## tetragonal AgCu2BiSe4 (I-42m)
r²SCAN results
density: 6.322 g/cm³
mean distance to the nearest neighbour: 2.469 Å
lattice constant a: 5.834 Å
lattice constant c: 11.73 Å
mean distance from the Bi site to its 4 nearest neighbours: 2.741 Å

## rhombohedral FeCl2F6 (R-3)
r2SCAN+D3(BJ) results
density: 3.017 g/cm³
lattice constant c: 8.766 Å

## rhombohedral Pb2Cd3Se3Te2 (R3m)
r²SCAN results
density: 5.847 g/cm³
mean distance to the nearest neighbour: 2.789 Å
lattice constant a: 4.471 Å
lattice constant c: 61.20 Å
mean distance from the Pb site to its 4 nearest neighbours: 3.033 Å

## tetragonal Ta3Mo5 (P4/mmm)
r²SCAN results
density: 12.95 g/cm³
mean distance to the nearest neighbour: 2.744 Å
lattice constant a: 3.193 Å
lattice constant c: 12.87 Å
mean distance from the Ta site to its 14 nearest neighbours: 2.961 Å

## tetragonal AuNiP (P4/nmm)
GGA-PBEsol results
density: 11.37 g/cm³
mean distance to the nearest neighbour: 2.349 Å
lattice constant a: 3.832 Å
lattice constant c: 5.703 Å
mean distance from the Au site to its first shell of neighbours: 2.430 Å

## AgPd5 (C2/m)
r²SCAN results
density: 11.55 g/cm³
mean distance to the nearest neighbour: 2.768 Å
lattice constant a: 4.838 Å
lattice constant b: 8.346 Å
lattice constant c: 4.846 Å
β of the conventional cell: 109.9 °

## CsAg2AuS2 (C2/c)
r²SCAN results
density: 5.496 g/cm³
mean distance to the nearest neighbour: 2.578 Å
lattice constant a: 10.26 Å
lattice constant b: 6.022 Å
lattice constant c: 11.93 Å
β of the conventional cell: 91.14 °

## hexagonal Pt5Cu (P-62m)
r²SCAN results
density: 19.31 g/cm³
mean distance to the nearest neighbour: 2.735 Å
lattice constant a: 4.738 Å
lattice constant c: 4.594 Å
shortest distance from Pt to another atom: 2.734 Å

## monoclinic Al2Se3S2 (Cm)
r2SCAN+D3(BJ) results
density: 3.607 g/cm³
mean distance to the nearest neighbour: 2.366 Å
lattice constant a: 12.61 Å
lattice constant b: 3.662 Å
lattice constant c: 8.815 Å
β of the conventional cell: 126.6 °

## PtIr4Al5 (P4/m)
GGA-PBEsol results
density: 13.46 g/cm³
mean distance to the nearest neighbour: 2.582 Å
lattice constant a: 6.749 Å
lattice constant c: 2.978 Å
mean distance from the Ir site to its 8 nearest neighbours: 2.598 Å

## monoclinic Cs2UO2I4 (C2/m)
GGA-PBEsol results
density: 5.002 g/cm³
lattice constant a: 12.93 Å
lattice constant b: 8.517 Å
lattice constant c: 6.477 Å
mean distance from the I site to its first shell of neighbours: 3.028 Å

## Sr3NiSb2O9 (P-3m1)
HSE results
density: 6.175 g/cm³
mean distance to the nearest neighbour: 2.120 Å
lattice constant a: 5.629 Å
lattice constant c: 6.950 Å
mean distance from the Ni site to its 6 nearest neighbours: 2.046 Å

## tetragonal Sr2Mn3Sb2O2 (I4/mmm), spins alternating (100) planes
r²SCAN results
density: 5.684 g/cm³
mean distance to the nearest neighbour: 2.503 Å

## tetragonal TlInAl2Po4 (P4/nbm)
HSE results
density: 7.535 g/cm³
mean distance to the nearest neighbour: 2.922 Å
lattice constant a: 8.758 Å
lattice constant c: 6.948 Å

## cubic Ti6NiAl (Pm-3), -1% biaxial strain in the (001) plane
r²SCAN results
density: 4.984 g/cm³
mean distance to the nearest neighbour: 2.498 Å
shortest distance from Al to its first shell of neighbours: 2.794 Å
longest distance from Al to its first shell of neighbours: 2.832 Å
strain normal to the (001) plane: 0.885 %

## cubic BaZrF6 (Fm-3m), -0.75% biaxial strain in the (110) plane
HSE results
density: 2.930 g/cm³
mean distance to the nearest neighbour: 2.081 Å
shortest distance from Ba to its first shell of neighbours: 2.563 Å
longest distance from Ba to its first shell of neighbours: 2.594 Å
strain normal to the (110) plane: 0.765 %